Simulation summary

crystal; case; method; remark; switching barrier [meV per 8-atom cell]
monolayer NbOCl2 (NbOI2 type); at +2% strain along the halogen-bridged axis with the other axis held, uniform polarization reversal at fixed lattice; r²SCAN; not checked against measurements; 28.38
monolayer NbOBr2 (NbOI2 type); +4% in-plane biaxial strain, coherent polarization reversal, lattice parameters held fixed; HSE06 on r2SCAN+rVV10 geometries; "not checked against measurements; not at this method's own saddle"; 234.14